DFT results

compound, symmetry, system, method, ionization energy [eV]
BaSnSiSe4, P21/m, "(10-1) surface, ending in Sn over Se, from the bulk band edges", hybrid DFT (HSE06), 5.15